DFT results

## NbRh$_{2}$Al$_{3}$ in P4/mmm, #123
DFT (r2SCAN) results
interband ε2 (0.5 eV): 48
interband ε2 (0.75 eV): 35
interband ε2 (1 eV): 32
interband ε2 (1.25 eV): 27
interband ε2 (1.5 eV): 26
interband ε2 (2 eV): 18

## CuS2F in C2221
r²SCAN+rVV10 results
elastic constant (C11): 194 GPa
elastic constant (C12): 31.8 GPa
elastic constant (C13): 61.7 GPa
elastic constant (C22): 34.2 GPa
elastic constant (C23): 44.9 GPa
elastic constant (C33): 95.4 GPa

## Hf$_{4}$Fe$_{2}$Al$_{5}$ in P2/m, #10
DFT (r2SCAN) results
mean spins with what they induce (Fe): 0.82 μB

## ScZrN$_{2}$ in R$\bar{3}$m, #166
DFT (r2SCAN) results
states at the Fermi level: 0.24 per eV per atom

## HfMoCu in P4/nmm, #129
DFT (r2SCAN) results
permittivity at 633 nm (ε1): 16
permittivity at 633 nm (ε2): 24

## Au2Sb in C2/m
DFT (r2SCAN) results
mean Bader charge (Au): -0.32 e
mean Bader charge (Sb): 0.63 e

## La$_{2}$Rh$_{5}$SnB$_{2}$ in P4/mbm, #127
DFT (r2SCAN) results
mean interband ε2 from 800 to 2500 nm: 18

## Mg$_{30}$CoTiO$_{32}$ in P4/mmm, #123
r²SCAN+U results
distance to the next valence band of its spin: 0.08 eV
distance to the valence top of the other spin: 0.56 eV

## Co2CuAl3 in P4/mmm
DFT (r2SCAN) results
electrons per atom (filled shells, Co 3d): 8.1
band centre from the Fermi level (filled shells, Co 3d): -2.05 eV
electrons per atom (filled shells, Cu 3d): 9.7
band centre from the Fermi level (filled shells, Cu 3d): -4.12 eV
electrons per atom (filled shells, Al 3p): 2.4
band centre from the Fermi level (filled shells, Al 3p): -4.47 eV

## Co$_{5}$Ni$_{2}$Rh in Pmmn, #59
DFT (r2SCAN) results
states at the Fermi level: 0.55 per eV per atom

## CuZn$_{2}$Al in Pmmn, #59
DFT (r2SCAN) results
nearest neighbours (Zn–Zn): 2.59 Å
nearest neighbours (Cu–Al): 2.60 Å

## Zr$_{2}$Mn$_{3}$Ir in R$\bar{3}$m, #166
DFT (r2SCAN) results
magnetisation: 0.29 T
spin polarisation at Fermi level: 15 %

## Ni$_{3}$P$_{2}$ in C2/m, #12
DFT (r2SCAN) results
calculated band gap: 0.00 eV

## Rh$_{2}$Ir$_{3}$Pt$_{2}$ in Cmmm, #65
DFT (r2SCAN) results
colour CIELAB (L*): 91
colour CIELAB (a*): 0.00
colour CIELAB (b*): 1
colour CIELAB (C*): 1

## SrGaOsO5 in C2/c
DFT (r2SCAN) results
sizes of spin moments (with spin-orbit coupling, Os): 1.13 μB

## RbSeH·H$_{2}$O in Cmc2$_{1}$, #36
r²SCAN+rVV10 results
calculated least direct gap: 3.49 eV